First-principles data

ZnMoTeO6 in P21212, (013) surface, ending in half a plane of O over half a plane of Te, O (out of ZnO2), half a plane of O, Mo, O, O, half a plane of O, ZnO (out of ZnO2), half a plane of Te, ZnO2, half a plane of O and Mo, from the bulk band edges / r2SCAN+rVV10 / electron affinity (EA) 3.81 eV
La2Ti4O11 in C2/c, (10-1) surface, ending in O over O and La, from the bulk band edges / r2SCAN / electron affinity (EA) 3.52 eV
Na(H3PO4)(H2PO4) in P21/c, (100) surface, ending in H over H and O, from the bulk band edges / r2SCAN / electron affinity (EA) 1.95 eV
α-potassium acid fluoride(100) slab in I4/mcm, tetragonal, terminated by half a plane of KH over F, from the bulk band edges / r2SCAN / electron affinity (EA) -0.17 eV
orthorhombic Sr2HfS4(010) slab in Pbam, orthorhombic, terminated by Sr over S, from the bulk band edges / HSE06 / electron affinity (EA) 3.05 eV
monoclinic ZnBeSe2(010) slab in Cm, monoclinic, terminated by ZnBeSe2 over ZnBeSe2, from the bulk band edges / HSE06 / electron affinity (EA) 2.76 eV
monoclinic NiCr2S4(100) slab in C2/m, monoclinic, terminated by half a plane of Ni over S, from the bulk band edges / r2SCAN / electron affinity (EA) 5.33 eV
orthorhombic MgCd2O3(310) slab in Cmc21, orthorhombic, terminated by O over MgCd2O2, from the bulk band edges / HSE06 / electron affinity (EA) 4.38 eV
cubic Ga7AlSb8(110) slab in F-43m, cubic, terminated by Ga3AlSb4 over Ga4Sb4, from the bulk band edges / r2SCAN+rVV10 / electron affinity (EA) 4.13 eV
Cd5TeS4 in R3m, (01-120) surface, ending in Cd5TeS4 over Cd5TeS4, from the bulk band edges / r2SCAN+rVV10 / electron affinity (EA) 4.85 eV
monoclinic C14H14MnN2O5S2(001) slab in C2/c, monoclinic, terminated by H (out of CHS) over half a plane of H, CS (out of CHS), H, C, 2 C, O, CH, C, HO, C, N, H, H, MnO, H, H, N, C, HO, C, CH, O, 2 C, C, H and CHS, from the bulk band edges / HSE06 / electron affinity (EA) 1.92 eV
Ba2BiScO6 in Fm-3m, (110) surface, ending in half a plane of O over Ba2BiScO2, from the bulk band edges / r2SCAN / electron affinity (EA) 4.21 eV
C12H24Br2FeN24O6 in P-1, (1-10) surface, ending in O (out of NO2) over H (out of 3 H), H, H (out of 3 H), Br (out of BrO), O (out of BrO), 2 H (out of 3 H), 2 H (out of 3 H), H, NO (out of NO2) and C2N, from the bulk band edges / HSE06 / electron affinity (EA) 4.04 eV
Ba(OH)2·H2O in Pmc21, (120) surface, ending in H over H and Ba, from the bulk band edges / HSE06 / electron affinity (EA) -0.20 eV
monoclinic Ba3B6O11F2(100) slab in P21, monoclinic, terminated by O over 2 Ba, from the bulk band edges / r2SCAN / electron affinity (EA) -0.85 eV
monoclinic RuAsTe(001) slab in P21/c, monoclinic, terminated by Te over As, from the bulk band edges / HSE06 / electron affinity (EA) 3.74 eV
rock-salt caesium hydride(111) slab in Fm-3m, cubic, terminated by half a plane of H over Cs, from the bulk band edges / HSE06 / electron affinity (EA) 1.50 eV
monoclinic CuC4N2H4Cl2(001) slab in C2/m, monoclinic, terminated by Cl over 2 H, from the bulk band edges / HSE06 / electron affinity (EA) 4.91 eV
monoclinic SrHf(AsO4)2(101) slab in C2/m, monoclinic, terminated by 2 O over 2 O and As, from the bulk band edges / HSE06 / electron affinity (EA) 2.82 eV
orthorhombic YRhO3(100) slab in Pnma, orthorhombic, terminated by 2 O over Y, from the bulk band edges / r2SCAN / electron affinity (EA) 3.66 eV
Sb2AsS2 in C2/m, (10-1) surface, ending in S over Sb, from the bulk band edges / r2SCAN+rVV10 / electron affinity (EA) 4.79 eV
double perovskite Sr2HoRuO6(10-1) slab, terminated by O over O and O, from the bulk band edges / r2SCAN (remark: 4f levels left out) / electron affinity (EA) 4.31 eV
orthorhombic Ca5Sb2As2(001) slab in Cmce, orthorhombic, terminated by 2 Ca over Sb, from the bulk band edges / r2SCAN+rVV10 / electron affinity (EA) 2.57 eV
orthorhombic CuAlSeS(011) slab in I212121, orthorhombic, terminated by Cu over S, from the bulk band edges / HSE06 / electron affinity (EA) 3.38 eV